Simulation summary

r²SCAN gives monoclinic Ga6AlCN6 (space group No. 5) (middle pair) a lattice constant a of 4.474 Å, a lattice constant b of 32.01 Å, a lattice constant c of 4.468 Å and a shortest distance between the two C atoms of 4.678 Å. r²SCAN predicts that W substituting for vanadium in tetragonal intermetallic NbVAl6 (space group No. 123) (1 in 4) has a lattice constant a of 3.798 Å, a lattice constant c of 8.405 Å, a mean distance from the doped site to its 12 nearest neighbours of 2.775 Å and a change in volume per atom of 0.242 %.